2H-AlN, Sc-Be pair (ScAl–BeAl), charge -1, atom: Be with 4 N at 1.78 to 1.92 Å, part of the defect
functional: r2SCAN ΔSCF
remark: such values missed their lab check, which had only other elements; functionals differ on Be's initial-state shifts
Be 1s initial-state CLS vs. Be_Al (q = -1): 0.01 eV
final-state component of the Be 1s CLS (vs. Be_Al with q = -1): -0.01 eV

4H-SiC, Be substituting for C (BeC), 4H polytype, charge +4, on the C site with 4 Si at 1.89 Å, atom: Be with 3 C at 1.83 Å and 6 Si at 2.31 to 2.39 Å, part of the defect
functional: r2SCAN ΔSCF
remark: such values missed their lab check, which had only other elements; functionals differ on Be's initial-state shifts
Be 1s initial-state CLS vs. Be_Si (q = -2): 5.14 eV
final-state component of the Be 1s CLS (vs. Be_Si with q = -2): -0.20 eV